Computed values

C1 (fluorite) PtAl2(110) with one O* adsorbate per cell, slab cell with in-plane area A = 148 Å^2 by DFT-r2SCAN (remark: not checked against measurements) → k∥-conserving fraction of electron reflection 0.78, interband reflection probability of electrons 0.28
atomic F adsorbed on Al-terminated RuAl(100) precovered with 16.7 F per nm², 1.07 nm² surface supercell by RPBE//rev-vdW-DF2 (remark: the same calculation in rev-vdW-DF2 missed its lab check on clean surfaces; the surface itself rearranges; the search may have missed a lower arrangement of the layer) → E_ads (negative if bound) -3.74 eV, change in adsorption energy relative to the clean surface (positive = weaker binding) 1.82 eV
AlN (10-10) face with all top aluminum sites singly occupied by OH and all top nitrogen sites singly occupied by hydrogen, Cl atom (no bond to the surface; accepting an H bond from N, accepting 2 H bonds from O) of reacted HCl (split into Cl (with no bond to the surface) and H (on O)), coverage 1.08 × 10¹⁴ cm⁻² by HSE06 ΔSCF on r2SCAN+rVV10 geometries (remark: its lab check passed, but had no case like this; the surface is metastable, as it has a lower form; other products may be lower) → chlorine 2p3/2 ionisation energy referred to the adsorbate-free surface's vacuum level after calibration against a single measured line 202.57 eV
NH2- and NH-covered beta-phase Si3N4(0001) (6.0 and 6.0 per nm², respectively), Hf atom (in C6H16HfN2; bonded to 2 N, and to 3 N of the surface) of the adsorbed product of the step N-H* + N-Hf(NEtMe)3* → (N)2Hf(NEtMe)2* + HNEtMe (earlier: Hf(NEtMe)4 binds at N-H and loses NEtMe as HNEtMe), coverage 0.67 × 10¹⁴ cm⁻² by r2SCAN ΔSCF on r2SCAN+rVV10 geometries (remark: its lab check passed, but had no case like this; its calibration, in a metal, may not carry over; the product may have lower forms; less sure for a transition metal in a compound) → hafnium 4f7/2 ionisation energy referred to the adsorbate-free surface's vacuum level after calibration against a single measured line 19.23 eV
α-aluminum fluoride, Li_i defect by DD-RSH-CAM → shortest Li–F bond length, q = +1 2.09 Å
aqueous conversion of [Fe(C3H4N2)(OH)(H2O)4]⁺ (octahedral, quintet, ligand bound by 1 ring N, protonated at ring N) to [Fe(C3H4N2)(OH)(H2O)2]⁺ (tetrahedral, quintet, ligand bound by 1 ring N, protonated at ring N), balanced by liquid water; ligand, in any protonation state: imidazole by r2SCAN-D4/SMD//B3LYP-D4 with no outer waters (remark: not checked against measurements) → ΔG° at 25 °C 3.3 kJ/mol
gas-phase dissociative ionization e⁻ + Si(NHSiMe3) → Si + NHSiMe3⁺ (rearranged) + 2 e⁻ by PBE0-D3(BJ)//ωB97X-D3(BJ) (remark: not checked against measurements) → reaction threshold energy from thermochemistry at 0 K 10.18 eV
first intermediate in the aqueous cleavage of the Si-O bond of SiH2(OH)-OSiH3 (a cluster model of hydrogen silsesquioxane) by HF with H3O⁺, 3 further explicit waters, etchant at 1 mol/L, its parts already together, associative path; at this point: adduct by B3LYP-D4/C-PCM → r(Si–O_leaving) 1.690 Å, Si-F bond length (entering group) 1.700 Å, angle between the newly formed bond and the leaving-group bond 95 degrees
bare (-111) surface of monoclinic ZrO2, surface Zr atom (bonded to 6 O, and to C of the adsorbate; 1.5 Å below the adsorbate-free surface's top heavy atom) beside intact adsorbed HfCp(NMe2)3, coverage 0.75 × 10¹⁴ cm⁻² by PBEsol ΔSCF on r2SCAN+rVV10 geometries (remark: its lab check passed, but had no case like this; its calibration, in a metal, may not carry over; less sure for a transition metal in a compound) → zirconium 3d5/2 ionisation energy referred to the adsorbate-free surface's vacuum level after calibration against a single measured line 186.37 eV
the gas-phase dissociative electron attachment e⁻ + GeH2(tBu) → GeH2 + tBu⁻ by ωB97M-V//ωB97X-D3(BJ) (remark: not checked against measurements) → reaction threshold energy from thermochemistry at 0 K 1.87 eV
amorphous In-Ga-Zn oxide (In:Ga:Zn = 2:2:1), O atom (of a hydroxyl; neighbours Zn at 2.01 Å (which has 4 O), In at 2.25 Å (5 O), In at 2.27 Å (6 O); H at 0.989 Å; 0.99 Å from the defect) at interstitial H (charge -1; as a hydroxyl; nearest metals Zn at 2.6 Å, In at 2.7 Å, In at 2.8 Å, In at 3.0 Å and Ga at 3.2 Å) by HSE06 on r2SCAN geometries (remark: such values missed their lab check; a learned potential made the glass; metals trap two of the electrons, and in HSE06 such forms are almost never as stable as charge +1; includes a lasting rearrangement of the glass) → ¹⁷O quadrupolar coupling constant C_Q -4.79 MHz, η (EFG) 0.41
polar orthorhombic HfO2 whose cation sites are 6.25% Gd and 3.12% Ti, with 1.56% of the O sites vacant to compensate, zero stress, one Hf29Gd2TiO63 special quasirandom structure (SQS) by DFT-HSE06 (remark: not checked against measurements) → lattice parameter a 5.253 Å, lattice parameter b 5.063 Å, unit-cell parameter c 5.091 Å
gas-phase dissociative electron attachment e⁻ + B(allyl)Cl2 → B(allyl)Cl⁻ + Cl by ωB97M-V//ωB97X-D3(BJ) (remark: not checked against measurements) → reaction threshold energy from thermochemistry at 0 K 2.98 eV
aqueous half-reaction [MoOF2(OH)(H2O)2] + e⁻ ⇌ [MoF2(OH)3(H2O)]⁻ by ωB97M-V/SMD//B3LYP-D4 with 12 explicit outer waters (remark: the method's mean absolute error on like measurements is 0.19 V) → standard-state reduction potential referenced to SHE -0.45 V
BAs (boron arsenide) (F-43m), coherent (111) twin boundary, rotation twin, stretched equally by 2% along both in-plane directions by HSE06 on r2SCAN geometries (remark: not checked against measurements) → fault energy per unit area 36.8 mJ/m²
gaseous WBr4, name: tungsten tetrabromide by ωB97M-V//ωB97X-D3(BJ) → W 5d character of the vertically ionized orbital 61 %, Br 4p character of the vertically ionized orbital 37 %, hole-orbital RMS radius (vertical ionisation) 1.9 Å